First-principles data

With rev-vdW-DF2, we obtain for a sheet of Sb2Se2Te (+3% biaxial strain in its plane) (remark: without LO-TO splitting) a highest zone-center phonon of 179 cm-1. Calculations on ZrTi3O8 in C2/m, #12 (+2% biaxial strain in the (001) plane) with LDA yield a longest distance from Zr to its first shell of neighbours of 2.078 Å and a strain normal to the (001) plane of -2.540 %. With GLLB-SC, we obtain for Ga3P2As in P3m1, #156 (+0.8% biaxial strain in the (0001) plane) an electron effective mass of 0.20 m_e. With PET-OMat-S (machine-learned potential), we obtain for Ti6BC3 in Amm2, #38 a volume of 10.9 Å³/atom.